With optB86b-vdW, we obtain for Sn2As2Te5 (P-3m1) a calculated E_LUMO − E_HOMO of 0.179 eV. With HSE06, we obtain for a neutral hydrogen interstitial (H_i) in monoclinic K2RuBr6 (No. 12) (36-atom host supercell) a calculated E_LUMO − E_HOMO of 0.933 eV, a cell spin magnetic moment of 7 Bohr magnetons and a largest single-site spin moment (m_max) of 1.621 Bohr magnetons. Calculations on β-moly disilicide (No. 180) with LDA yield a calculated E_LUMO − E_HOMO of 0.026 eV. With vdW-DF-cx, we obtain for a chlorine dopant on a sulfur site (Cl_S) (next to 1 Cu, 2 Sc and 1 Sn) in orthorhombic ScCuSnS3 (No. 36) (x_Cl = 16.7%) a calculated E_LUMO − E_HOMO of 0.000 eV.